First-principles data

TiNb2Mo3 [Cmmm], +1.5% biaxial strain in the (010) plane by PBEsol+DMFT → largest lasting moment of a d shell in the paramagnet 0.128 μB, largest instantaneous moment of a d shell 1.771 μB, mass enhancement of the quasiparticles 1.125
vanadium ditelluride (VTe2) [P63mc], at 0.5 GPa by PBEsol+DMFT → largest lasting moment of a d shell in the paramagnet 0.897 μB, largest instantaneous moment of a d shell 2.105 μB, mass enhancement of the quasiparticles 1.844
molybdenum diarsenide (MoAs2) [C2/m], +3.6% biaxial strain in the (001) plane by PBEsol+DMFT → largest lasting moment of a d shell in the paramagnet 0.131 μB, largest instantaneous moment of a d shell 1.762 μB, mass enhancement of the quasiparticles 1.095
CrCo2PdN [P4/mmm], +2.4% uniaxial strain along [001], other dimensions held by PBEsol+DMFT → largest lasting moment of a d shell in the paramagnet 3.436 μB, largest instantaneous moment of a d shell 3.688 μB
Ti2Fe3Al [P4/mmm], on the lattice of V2Fe3Al by PBEsol+DMFT → largest lasting moment of a d shell in the paramagnet 0.192 μB, largest instantaneous moment of a d shell 1.622 μB, mass enhancement of the quasiparticles 1.294
NbWAu8 [P4/m] by PBEsol+DMFT → largest lasting moment of a d shell in the paramagnet 0.582 μB, largest instantaneous moment of a d shell 1.862 μB, mass enhancement of the quasiparticles 1.170
RhCo7 [P-6m2] by PBEsol+DMFT → largest lasting moment of a d shell in the paramagnet 0.822 μB, largest instantaneous moment of a d shell 1.638 μB, mass enhancement of the quasiparticles 2.141
Fe9Al2Pt [P-3m1] by PBEsol+DMFT → largest lasting moment of a d shell in the paramagnet 1.539 μB, largest instantaneous moment of a d shell 2.230 μB, mass enhancement of the quasiparticles 3.643
Ba2CaRuS6 [I4/m] by PBEsol+DMFT → largest lasting moment of a d shell in the paramagnet 0.070 μB, largest instantaneous moment of a d shell 1.223 μB
TiPtPb [F-43m] by PBEsol+DMFT → largest lasting moment of a d shell in the paramagnet 0.000 μB, largest instantaneous moment of a d shell 1.608 μB
VTi5C6 [C2/m], -0.75% biaxial strain in the (100) plane by PBEsol+DMFT → largest lasting moment of a d shell in the paramagnet 0.114 μB, largest instantaneous moment of a d shell 1.697 μB, mass enhancement of the quasiparticles 1.085
NbMoWReSe8 [Pmm2], +0.75% biaxial strain in the (010) plane by PBEsol+DMFT → largest lasting moment of a d shell in the paramagnet 0.142 μB, largest instantaneous moment of a d shell 1.767 μB, mass enhancement of the quasiparticles 1.048
PdAu2F5 [C2/m] by PBEsol+DMFT → largest lasting moment of a d shell in the paramagnet 1.726 μB, largest instantaneous moment of a d shell 1.802 μB
CoAg [R-3m], at 6 GPa by PBEsol+DMFT → largest lasting moment of a d shell in the paramagnet 1.348 μB, largest instantaneous moment of a d shell 1.768 μB, mass enhancement of the quasiparticles 4.623
CoTi2S4 [C2/m] by PBEsol+DMFT → largest lasting moment of a d shell in the paramagnet 0.637 μB, largest instantaneous moment of a d shell 1.536 μB, mass enhancement of the quasiparticles 1.777
SrCa2Pd9 [R-3m] by PBEsol+DMFT → largest lasting moment of a d shell in the paramagnet 0.051 μB, largest instantaneous moment of a d shell 0.558 μB, mass enhancement of the quasiparticles 1.041
Mn2IrCo2CuAl2 [P-4m2], P-4m2 order with 67% unlike pairs by PBEsol+DMFT → largest lasting moment of a d shell in the paramagnet 3.365 μB, largest instantaneous moment of a d shell 3.559 μB
YRuPO [P4/nmm], +1% biaxial strain in the (001) plane by PBEsol+DMFT → largest lasting moment of a d shell in the paramagnet 0.076 μB, largest instantaneous moment of a d shell 1.443 μB, mass enhancement of the quasiparticles 1.084
YNiS3 [Pnma], -1% biaxial strain in the (001) plane by PBEsol+DMFT → largest lasting moment of a d shell in the paramagnet 0.168 μB, largest instantaneous moment of a d shell 1.094 μB, mass enhancement of the quasiparticles 1.227
nickel disilicide (NiSi2) [C2/m] by PBEsol+DMFT → largest lasting moment of a d shell in the paramagnet 0.034 μB, largest instantaneous moment of a d shell 0.983 μB, mass enhancement of the quasiparticles 1.073
Ti2CrCN2 [Fmm2] by PBEsol+DMFT → largest lasting moment of a d shell in the paramagnet 2.388 μB, largest instantaneous moment of a d shell 2.796 μB
RuAl2 [I4/mmm] by PBEsol+DMFT → largest lasting moment of a d shell in the paramagnet 0.046 μB, largest instantaneous moment of a d shell 1.383 μB, mass enhancement of the quasiparticles 1.090
ordered MoS0.5Se1.5 [Pmm2] by PBEsol+DMFT → largest lasting moment of a d shell in the paramagnet 0.026 μB, largest instantaneous moment of a d shell 1.767 μB
manganese metagermanate (MnGeO3) [R32] by PBEsol+DMFT (remark: not the ground state) → largest lasting moment of a d shell in the paramagnet 4.833 μB, largest instantaneous moment of a d shell 4.850 μB
Pd2Co3Ni2 [R3m], -2% biaxial strain in the (11-20) plane by PBEsol+DMFT → largest lasting moment of a d shell in the paramagnet 1.392 μB, largest instantaneous moment of a d shell 1.813 μB, mass enhancement of the quasiparticles 3.336
divanadium pentasulfide (V2S5) [P21/m], -0.5% uniaxial strain along [010] by PBEsol+DMFT → largest lasting moment of a d shell in the paramagnet 0.067 μB, largest instantaneous moment of a d shell 1.752 μB, mass enhancement of the quasiparticles 1.160
CuV2Se6 [C2/m] by PBEsol+DMFT → largest lasting moment of a d shell in the paramagnet 0.237 μB, largest instantaneous moment of a d shell 1.832 μB, mass enhancement of the quasiparticles 1.157
MnCo3 [P63/mmc], +1% biaxial strain in the (0001) plane by PBEsol+DMFT → largest lasting moment of a d shell in the paramagnet 1.289 μB, largest instantaneous moment of a d shell 2.409 μB, mass enhancement of the quasiparticles 1.992
Ti2RuGe2 [P4/mbm] by PBEsol+DMFT → largest lasting moment of a d shell in the paramagnet 0.127 μB, largest instantaneous moment of a d shell 1.620 μB, mass enhancement of the quasiparticles 1.191
Ag5RhPt2 [P3m1] by PBEsol+DMFT → largest lasting moment of a d shell in the paramagnet 0.353 μB, largest instantaneous moment of a d shell 1.310 μB, mass enhancement of the quasiparticles 1.267
SrRuFeO6 [P-31c], -4.5% biaxial strain in the (0001) plane, other dimensions held by PBEsol+DMFT → largest lasting moment of a d shell in the paramagnet 2.808 μB, largest instantaneous moment of a d shell 3.060 μB
2H-NbSe2 [P63/mmc], +1% uniaxial strain along [11-20] by PBEsol+DMFT → largest lasting moment of a d shell in the paramagnet 0.294 μB, largest instantaneous moment of a d shell 1.713 μB, mass enhancement of the quasiparticles 1.210